First-principles data

rev-vdW-DF2 predicts that the reaction Rh(CH2CHCHCH2)(Cp)* → Rh(cyclo[CCHCHCHCH])(CH2CHCHCH2)* + H* on Rh(111) precovered with 1.9 (Cp) per nm² (cell cross-section 1.57 nm^2) has a C-H bond length in the transition state (breaking bond) of 1.60 Å, a modulus of the imaginary harmonic frequency of the transition structure on a rigid slab of 779 cm⁻¹, a net QTAIM charge on the adsorbate in the transition state of -0.26 e and a ΔE_ZPE‡ for the forward reaction of -0.13 eV.
rev-vdW-DF2 gives the reaction CH2CHCHC* → CHCHCHC* + H* on Co(0001) a C-H bond length in the transition state (breaking bond) of 1.58 Å, a modulus of the imaginary harmonic frequency of the transition structure on a rigid slab of 835 cm⁻¹, a net QTAIM charge on the adsorbate in the transition state of -0.95 e and a ΔE_ZPE‡ for the forward reaction of -0.15 eV.
rev-vdW-DF2 gives the reaction CH3C(O)CHC(CH2)O* + O* → CH2C(O)CHC(CH2)O* + OH* on the Ir(100) surface a C-H bond length in the transition state (breaking bond) of 1.37 Å, a d_TS(H-O), forming bond of 1.24 Å, a modulus of the imaginary harmonic frequency of the transition structure on a rigid slab of 1145 cm⁻¹, a net QTAIM charge on the adsorbate in the transition state of -1.34 e and a ΔE_ZPE‡ for the forward reaction of -0.13 eV.
rev-vdW-DF2 predicts that the reaction Ru(EtCp)(dmpd)* → Ru(CH3C(CH)CHC(CH2)CH3)(EtCp)* + H* on Ru(10-15) precovered with 11.8 H per nm² (1.69 nm² cell, dmpd: 2,4-dimethylpentadienyl) has a C-H bond length in the transition state (breaking bond) of 1.56 Å, a modulus of the imaginary harmonic frequency of the transition structure on a rigid slab of 841 cm⁻¹, a net QTAIM charge on the adsorbate in the transition state of -0.11 e and a ΔE_ZPE‡ for the forward reaction of -0.16 eV.
rev-vdW-DF2 predicts that the reaction dmap* → CH3N(CH3)CH2C(CH3)O* + H* on Al/Ni-terminated NiAl(110) precovered with 6.4 O per nm² (0.94 nm² cell, dmap: 1-dimethylamino-2-propoxide) (remark: the barrier may be too high, as the path starts above the reactants' lowest state; the surface itself rearranges; the search may have missed a lower arrangement of the layer) has a C-H bond length in the transition state (breaking bond) of 2.21 Å, a modulus of the imaginary harmonic frequency of the transition structure on a rigid slab of 103 cm⁻¹, a net QTAIM charge on the adsorbate in the transition state of -0.64 e and a ΔE_ZPE‡ for the forward reaction of -0.21 eV.